[r2SCAN meta-GGA] HfFeP in Pnma: density of states at the Fermi level with spin-orbit coupling = 0.39 per eV per atom, atomisation energy per atom including spin-orbit effects = 5.63 eV atom⁻¹
[r2SCAN+rVV10] NiTeS in P3m1: density of states at the Fermi level with spin-orbit coupling = 0.40 per eV per atom
[r2SCAN meta-GGA] monoclinic Ta6S: density of states at the Fermi level with spin-orbit coupling = 0.54 per eV per atom, atomisation energy per atom including spin-orbit effects = 7.19 eV atom⁻¹
[r2SCAN meta-GGA] C40 TaSi2 in P6422: density of states at the Fermi level with spin-orbit coupling = 0.31 per eV per atom, atomisation energy per atom including spin-orbit effects = 6.06 eV atom⁻¹
[r2SCAN+rVV10] In3BiTe in P21/m: density of states at the Fermi level with spin-orbit coupling = 0.03 per eV per atom
[r2SCAN meta-GGA] Ta2Mo2C3 in C2/m: density of states at the Fermi level with spin-orbit coupling = 0.40 per eV per atom
[r2SCAN+rVV10] Sb8Te9 in R-3m: density of states at the Fermi level with spin-orbit coupling = 0.03 per eV per atom
[r2SCAN+rVV10] AgSn2Te4 in R-3m: density of states at the Fermi level with spin-orbit coupling = 0.35 per eV per atom